r2SCAN+rVV10 run on monoclinic YAt3 (C2/m) finished: exfoliation energy = 12.3 meV/Å², exfoliation energy = 77 meV/atom, exfoliation energy from a better stacking = 12.9 meV/Å²
r2SCAN+rVV10 run on Zn0.114Cd0.886Te (F-43m), randomly substituted solid solution finished: formation energy = -0.52 eV per atom
r2SCAN with HSE06 band edges run on wolframite-type ScTaO4 (P2/c), Co on Sc's site, in the growth that favours it most finished: formation energy with Fermi level at valence band top (charge +3) = -2.11 eV, formation energy with Fermi level at valence band top (charge +2) = -1.45 eV, formation energy with Fermi level at valence band top (charge +1) = -0.49 eV, formation energy with Fermi level at valence band top (charge 0) = 0.94 eV, formation energy with Fermi level at valence band top (charge -1) = 3.24 eV, formation energy with Fermi level at valence band top (charge -2) = 8.19 eV
DFT-r2SCAN run on KMo6S8 (R-3), (01-12) surface, ending in half a plane of S over Mo finished: surface energy = 0.44 J/m²